Formula, Space group, Method, E_form [eV atom⁻¹]
ordered Ga0.25Al0.75P0.75Sb0.25, No. 160, r2SCAN, -0.5
ordered Si0.5Ge0.125Sn0.375, No. 156, r2SCAN, 0.1
Zr6ZnBi2, P-62m, PET-OMAD-S (machine-learned potential), -0.4
LiRuO3, C2/m, HSE06, -1.1